## AlSr2GeP (P21/m), (10-1) slab, Ge termination above Sr, from the bulk band edges
r²SCAN+rVV10 results
EA: 2.73 eV